HSEsol gives Cd3S2Te (space group P3m1, No. 156) a theoretical E_g^dir of 0.632 eV.

r2SCAN+SOC predicts that BaSrGa2Ge2 (space group P4mm) has a theoretical energy band gap of 0.00 eV.

DFT-r2SCAN predicts that ordered Mg0.25Cd0.25Zn0.5Te (space group Cm, No. 8) has a Te–neighbour distance averaged over the 4 closest atoms of 2.735 Å.

GW (G0W0 from HSE06) gives SrAl2S4 (strontium thioaluminate) (space group I422, No. 97) (using the BaAl2S4 cell parameters) a theoretical energy band gap of 5.35 eV.

DFT-r2SCAN predicts that ordered In0.25Ga0.75As0.25Sb0.75 (space group Cm, No. 8) (at a pressure of 1.5 GPa) has a softest optical mode frequency at q = 0 (negative if unstable) of 41.36 cm^-1.

PET-MAD-S 1.6 (machine-learned potential) predicts that CaMgZnAl intermetallic (space group F-43m, No. 216) has an enthalpy of formation of -0.14 eV/atom.

DFT-r2SCAN gives HfTaSi (space group Ima2) (on the lattice of HfZrSi) an average nearest-neighbor distance ⟨d_NN⟩ of 2.733 Å and a mean bond length between the Ta site and its 15 nearest neighbours of 3.190 Å.

PET-OMat-S+D3(BJ) (machine-learned potential) predicts that Sb4S4I3Cl (space group Cm) has a B_0 of 23 GPa.

DFT-r2SCAN predicts that Ti2GaSn intermetallic (space group I-4m2, No. 119) has a mass per unit volume of 6.732 g/cm^3, an average nearest-neighbor distance ⟨d_NN⟩ of 2.784 Å, a unit-cell parameter a of 3.937 Å, a length of lattice vector c of 9.046 Å and a mean bond length between the Ga site and its 12 nearest neighbours of 2.927 Å.

PET-MAD-S 1.6 (machine-learned potential) predicts that NaBaTeF (space group P4/nmm, No. 129) has a softest optical mode frequency at q = 0 (negative if unstable) of 60.27 cm^-1.

MACE-MPA-0 (machine-learned potential) predicts that the yttrium silver telluride YAgTe2 (space group P2/m, No. 10) (remark: without LO-TO splitting) has a highest-frequency Γ mode without LO–TO splitting of 165 cm^-1.

r2SCAN+rVV10 gives ZrPt2SSe5 (space group P3m1, No. 156) a theoretical energy band gap of 0.00 eV.

SevenNet-0 (machine-learned potential) gives the barium lanthanum oxide Ba3LaO4 (space group C2/m, No. 12) (-4.5% biaxial strain parallel to (001)) a strain energy E_s of 27.93 meV per atom and a mean in-plane stress (negative in compression) of -4.548 GPa.

PET-OMat-S (machine-learned potential) gives Sr2AuNi2 intermetallic (space group Immm, No. 71) (remark: without LO-TO splitting) a highest-frequency Γ mode without LO–TO splitting of 151 cm^-1.

DFT-r2SCAN gives ordered MgSe0.5S0.5 (space group P3m1, No. 156) ((2,2) superlattice) a mass per unit volume of 2.724 g/cm^3, an average nearest-neighbor distance ⟨d_NN⟩ of 2.486 Å, a unit-cell parameter a of 4.118 Å, a length of lattice vector c of 13.25 Å, a Se–neighbour distance averaged over the 4 closest atoms of 2.548 Å and a S–neighbour distance averaged over the 4 closest atoms of 2.473 Å.

DFT-HSE06 predicts that MgZn2PBr3 (space group Pm, No. 6) (using the CdZn2PBr3 cell parameters) has a theoretical E_g^dir of 2.826 eV.

DFT-PBEsol predicts that ordered ZnS0.6Te0.4 (space group C2, No. 5) (-1.5% axial strain in the [010] direction) has a volume per atom of 22.2 A^3/atom.

DFT-r2SCAN gives ordered Mg0.5Cd0.25Zn0.25S (space group R3m, No. 160) a hole conductivity effective mass (directional harmonic mean) of 0.620 mₑ.

DFT (LDA) gives Ga4PBiSb2 (space group Pmm2) a DOS near E_F (about ±0.2 eV) of 0.031 states/eV per atom, a Voigt–Reuss–Hill shear modulus of 34.65 GPa, an E_VRH of 86.86 GPa, a Poisson's ratio (Hill) of 0.253, a polycrystalline P-wave velocity of 4.164 km/s and a transverse sound velocity v_t of the polycrystalline aggregate of 2.393 km/s.

DFT-HSE06 gives CuAgGa4As2S4 (space group C222, No. 21) a volume per atom of 21.2 A^3/atom.

HSE06+D3(BJ) gives HfSn2S6 (space group R-3) (at 1.5 GPa) a softest optical mode frequency at q = 0 (negative if unstable) of 39.42 cm^-1.

DFT-PBEsol gives the gold lanthanum oxide AuLaO2 (space group P63/mmc, No. 194) an enthalpy of formation of -1.74 eV/atom.

DFT-r2SCAN predicts that Ti2MoNi intermetallic (space group P4/mmm, No. 123) has a DOS near E_F (about ±0.2 eV) of 0.887 states/eV per atom, an average band velocity magnitude at E_F of 3.153 10⁵ m/s, an unscreened plasma energy averaged over polarisation directions of 4.610 eV, an unscreened plasma energy in the basal plane of 4.897 eV, a free-carrier plasma energy in the c direction of 3.974 eV and a mean ρ_0 × λ over crystal directions of 9.280 10⁻¹⁶ Ω m².

DFT-PBEsol predicts that the sodium silver sulfide NaAgS (space group F-43m, No. 216) has a volume per atom of 19.9 A^3/atom.

DFT-PBEsol predicts that BaAg2AlSn (space group Imm2) has a softest optical mode frequency at q = 0 (negative if unstable) of 46.80 cm^-1.

PET-OMAD-S (machine-learned potential) gives rock-salt hafnium mononitride a B_0 of 264 GPa. When it is measured, the bulk modulus is 306 GPa (rock salt).

DFT-r2SCAN predicts that La2RhGa intermetallic (space group P4/mmm, No. 123) has an enthalpy of formation of -0.62 eV/atom.

DFT-PBEsol gives TlSe-type In0.5Ga0.5Te (space group I4/mcm, No. 140) (at a pressure of 2 GPa) (remark: doubtful) a softest optical mode frequency at q = 0 (negative if unstable) of 12.97 cm^-1.

DFT-r2SCAN gives In3Bi2 intermetallic (space group P-3m1, No. 164) (using the In3Sb2 cell parameters) an average nearest-neighbor distance ⟨d_NN⟩ of 3.103 Å and a mean bond length between the Bi site and its 7 nearest neighbours of 3.150 Å.

MACE-MPA-0 (machine-learned potential) gives ordered PbS0.2Te0.8 (space group R3m, No. 160) (remark: doubtful: it relaxed to a cell whose proportions differ from the given one's by over 8%; without LO-TO splitting) a highest-frequency Γ mode without LO–TO splitting of 173 cm^-1.

r2SCAN+SOC gives SrPt2ZnMg intermetallic (space group I-4m2, No. 119) an enthalpy of formation of -0.77 eV/atom.

DFT (LDA) predicts that La2PTe (space group P4/mmm, No. 123) has a volume per atom of 29.4 A^3/atom.